{"compound": "HfSi₄Ge₂C₇", "space_group": "#8", "method": "DFT (PBEsol)", "remark": "doubtful", "hole mass (harmonic mean over directions) [m_e]": 0.946}
{"compound": "PbB₂O₃F₂", "space_group": "#157", "method": "r²SCAN+rVV10", "hole mass (harmonic mean over directions) [m_e]": 1.716}
{"compound": "Bi₃AsSe₃", "space_group": "#11", "method": "DFT (r2SCAN)", "hole mass (harmonic mean over directions) [m_e]": 0.265}
{"compound": "KLaCdF₆", "space_group": "#174", "method": "DFT (r2SCAN)", "remark": "doubtful", "hole mass (harmonic mean over directions) [m_e]": 7.465}
{"compound": "SrAl₂Ge₂O₈", "space_group": "#147", "method": "DFT (r2SCAN)", "remark": "doubtful", "hole mass (harmonic mean over directions) [m_e]": 5.882}
{"compound": "InGa₂Al₃Sb₄P₂", "space_group": "#1", "method": "mBJ", "hole mass (harmonic mean over directions) [m_e]": 0.282}
{"compound": "CdS", "space_group": "#8", "method": "DFT (PBEsol)", "hole mass (harmonic mean over directions) [m_e]": 0.314, "measured": "CdS (P63mc): hole mass = 0.8 m_e (density-of-states)"}
{"compound": "SrMg₃C₈", "space_group": "#8", "method": "DFT (PBEsol)", "remark": "doubtful", "hole mass (harmonic mean over directions) [m_e]": 5.679}
{"compound": "K2MgGeSe4", "space_group": "I-42m", "method": "DFT (PBEsol)", "remark": "doubtful", "hole mass (harmonic mean over directions) [m_e]": 0.803}
{"compound": "ordered SrIn₁.₅Ga₀.₅O₄", "space_group": "#166", "method": "DFT (PBEsol)", "remark": "doubtful", "hole mass (harmonic mean over directions) [m_e]": 1.934}
{"compound": "Sc₂S₃", "space_group": "#164", "method": "DFT-LDA", "hole mass (harmonic mean over directions) [m_e]": 0.837}
{"compound": "MgCd₂Hf₃N₆", "space_group": "#157", "method": "AK13", "hole mass (harmonic mean over directions) [m_e]": 0.523}
{"compound": "KSnFI₂", "space_group": "#11", "method": "r²SCAN+D3(BJ)", "hole mass (harmonic mean over directions) [m_e]": 1.102}
{"compound": "Ba2SrLu2O5Te", "space_group": "I4/mmm", "method": "DFT (PBEsol)", "remark": "doubtful", "hole mass (harmonic mean over directions) [m_e]": 0.623}
{"compound": "ordered TlAl₀.₅Ga₀.₅Se₂", "space_group": "#121", "method": "DFT (PBEsol)", "remark": "doubtful: the gap is so narrow that the bands may be inverted", "hole mass (harmonic mean over directions) [m_e]": 0.474}
{"compound": "RbKSe₅", "space_group": "#8", "method": "DFT-LDA", "hole mass (harmonic mean over directions) [m_e]": 0.509}
{"compound": "post-perovskite CaSnO₃", "method": "WC", "hole mass (harmonic mean over directions) [m_e]": 1.070}
{"compound": "In2NbVO8", "space_group": "I-4", "method": "DFT (PBEsol)", "hole mass (harmonic mean over directions) [m_e]": 1.905, "highest zone-centre vibration of the computed cell [cm⁻¹]": 794.2}
{"compound": "Sb2OSSe", "space_group": "C2/m", "method": "r²SCAN+D3(BJ)", "hole mass (harmonic mean over directions) [m_e]": 0.901}
{"compound": "Pb5S3Se2", "space_group": "I4/mmm", "method": "rev-vdW-DF2", "remark": "doubtful: the gap is so narrow that the bands may be inverted", "hole mass (harmonic mean over directions) [m_e]": 0.113}
{"compound": "GaTaO₄", "space_group": "#109", "method": "r²SCAN+D3(BJ)-ATM", "hole mass (harmonic mean over directions) [m_e]": 1.897}
{"compound": "Cu₂ZrSSeTe", "space_group": "#12", "method": "r²SCAN+rVV10", "hole mass (harmonic mean over directions) [m_e]": 0.316}
{"compound": "Zr₂Pt₂GaBi", "space_group": "#122", "method": "MS0", "hole mass (harmonic mean over directions) [m_e]": 0.445}
{"compound": "Sr₂MgBi₂", "space_group": "#36", "method": "r²SCAN+SOC", "hole mass (harmonic mean over directions) [m_e]": 0.125}
{"compound": "ordered MoS₀.₆Se₁.₄", "space_group": "#8", "method": "rVV10", "hole mass (harmonic mean over directions) [m_e]": 0.905, "shear modulus (Hill average) [GPa]": 31.64, "Young's modulus (Hill average) [GPa]": 78.71, "Poisson's ratio (Hill average)": 0.244}
{"compound": "ordered Li₂SiSe₀.₅S₂.₅", "space_group": "#8", "method": "hybrid DFT (HSE06)", "hole mass (harmonic mean over directions) [m_e]": 1.398}
{"compound": "Ba3CaPd2O6", "space_group": "C2", "method": "vdW-DF-cx", "remark": "doubtful", "hole mass (harmonic mean over directions) [m_e]": 2.013}
{"compound": "Sn₃Se₂S₄", "space_group": "#2", "method": "DFT-LDA", "hole mass (harmonic mean over directions) [m_e]": 0.880}
{"compound": "Cu2CrS4", "space_group": "I-42m", "method": "optB88-vdW", "remark": "doubtful: the gap is so narrow that the bands may be inverted", "hole mass (harmonic mean over directions) [m_e]": 0.754}
{"compound": "GaAlS₃", "space_group": "#36", "system": "two-dimensional structure, thickness of 2 layers", "method": "PBEsol+D3", "hole mass (harmonic mean over directions) [m_e]": 1.711}
{"compound": "In₅AlAs₂P₄", "space_group": "#1", "method": "DFT (PBEsol)", "hole mass (harmonic mean over directions) [m_e]": 0.154, "energy of mixing from In5AlAs6 and In5AlP6 in the R3 structure [meV/atom]": 2.587}
{"compound": "Pd₂TeSeO₆", "space_group": "#8", "method": "DFT (PBEsol)", "remark": "doubtful", "hole mass (harmonic mean over directions) [m_e]": 2.248}